With r²SCAN+rVV10, we obtain for the ligand transfer F* + HCOOH → HCOO* + HF, which hands HCOO to a top Hf atom (originally bonded to 5 F and 1 O) on amorphous HfO2 with 6.7 F per nm² (1.19 nm² cell) (remark: one patch of a glass that a learned potential made; the surface is metastable, as it has a lower form) a r(O-Hf) at the TS, bond formed of 2.19 Å, a r(H-F) at the TS, bond formed of 1.04 Å, a hydrogen-oxygen distance in the transition-state geometry, for the bond that breaks of 1.37 Å, a F-Hf distance at the transition state, a bond that the reaction breaks, shorter of two of 2.33 Å, a F–Hf distance at the saddle point, longer of two bonds broken by the reaction of 3.05 Å and a lower bound on the imaginary-mode wavenumber of the transition state of 118 1/cm.